Zn₂BeSTe₂ in P6₃mc, no. 186, (10-10) slab, 6.9-Å-thick slab by HSE => IP 5.58 eV
MgPSe3, Bi substituting for Se in a sheet, 1 in 24 by HISS (remark: doubtful) => IP 6.10 eV
Pb₂O₃ in Pnma, no. 62, (001) slab, 5.9-Å-thick slab by mBEEF => IP 5.64 eV
Ca₂SiO₄ in C2/c, no. 15, (001) slab, 8.9-Å-thick slab by HISS => IP 8.21 eV
PbRhZrLi in F-43m, no. 216, (110) slab, 13.7-Å-thick slab by HISS+SOC => IP 3.27 eV
Ga3Al2P3Sb2 in R3m, (11-20) surface, 6.1 Å film by HISS+SOC (remark: doubtful: this k-mesh is coarse for a metal) => IP 5.69 eV
ordered Ga₀.₂Al₀.₈As₀.₂Sb₀.₈ in R3m, no. 160, (11-20) slab, 6.4-Å-thick slab by HISS => IP 5.57 eV
scheelite-type ScLiF₄, (001) slab, 5.0-Å-thick slab by HSE12s => IP 11.31 eV
SnHfS₄, P atom occupying a S lattice site (next to 1 Hf and 2 Sn) in a sheet, doped with 12.5% phosphorus by LAK (remark: doubtful) => IP 6.76 eV
Mg₂SiO₄ in Fddd, no. 70, (010) slab, 7.0-Å-thick slab by optB88-vdW => IP 7.39 eV
ordered Zr₀.₅Ti₀.₅I₂, atomically thin sheet by GGA-PBEsol => IP 4.11 eV
TlKSe₃ in Cmc2₁, no. 36, (110) slab, 18.0-Å-thick slab by PBEsol+D3 => IP 4.66 eV
TlI₃ in Pnma, no. 62, (001) slab, 14.4-Å-thick slab by GGA-PBEsol => IP 6.08 eV
ordered In₀.₆Ga₀.₄As₀.₄Sb₀.₆ in I-4m2, no. 119, (100) slab, 8.7-Å-thick slab by HISS => IP 5.05 eV
In₅N₂PAs₂ in Imm2, no. 44, (100) slab, 3.9-Å-thick slab by r²SCAN => IP 5.51 eV
CuScSrTe₃ in P2₁/m, no. 11, (010) slab, 10.5-Å-thick slab by HSEsol => IP 5.11 eV